{"compound": "monoclinic HfO2", "space_group": "P2_1/c", "system": "interstitial Ir atom (Ir_{i}), charge 0, spin 1/2, about C1 symmetry, nucleus: O with 3 Hf at 2.05 to 2.18 Å and 1 Ir at 2.47 Å, 2.47 Å from the atom with the most spin", "method": "DD-PBE0 on HSE06 geometries", "remark": "this charge is never the stable one", "isotropic ¹⁷O hyperfine coupling a [MHz]": -70.1, "axial ¹⁷O hyperfine coupling b (A∥ = a + 2b) [MHz]": -22.2, "net spin on the atom (in its Voronoi cell) [electrons]": 0.148}
{"compound": "alpha-Al2O3", "space_group": "R-3c", "system": "C on Al's site next to Zn on Al's site, charge +2, spin 1, about C1 symmetry, nucleus: O with 3 Al at 1.86 to 2.06 Å, 2.73 Å from the atom with the most spin", "method": "DD-PBE0 on HSE06 geometries", "isotropic ¹⁷O hyperfine coupling a [MHz]": -28.2, "axial ¹⁷O hyperfine coupling b (A∥ = a + 2b) [MHz]": -62.1, "quadrupole coupling eQVzz/h of ¹⁷O [MHz]": -13.2, "net spin on the atom (in its Voronoi cell) [electrons]": 0.801}
{"compound": "monoclinic ZrO2", "system": "Pd on the Zr site (Pd_{Zr}), charge -3, spin 1/2, about C1 symmetry, nucleus: O with 3 Zr at 2.12 to 2.17 Å and 1 Pd at 2.26 Å, 2.26 Å from the atom with the most spin", "method": "PBEsol on HSE06 geometries", "isotropic ¹⁷O hyperfine coupling a [MHz]": -50.4, "axial ¹⁷O hyperfine coupling b (A∥ = a + 2b) [MHz]": -13.3, "net spin on the atom (in its Voronoi cell) [electrons]": 0.085}
{"compound": "ordered Hf0.5Zr0.5O2", "space_group": "Pc", "system": "complex formed by W on the Hf site and Al on the Hf site (W_{Hf}–Al_{Hf}), polar orthorhombic phase, Hf and Zr in alternate (001) planes, charge -2, spin 3/2, about C1 symmetry, nucleus: O with 1 Al at 1.87 Å and 2 Zr at 2.01 to 2.15 Å, 3.06 Å from the atom with the most spin", "method": "DD-PBE0 on HSE06 geometries", "isotropic ¹⁷O hyperfine coupling a [MHz]": -4.85, "axial ¹⁷O hyperfine coupling b (A∥ = a + 2b) [MHz]": -1.32, "quadrupole coupling eQVzz/h of ¹⁷O [MHz]": -1.22, "net spin on the atom (in its Voronoi cell) [electrons]": 0.037}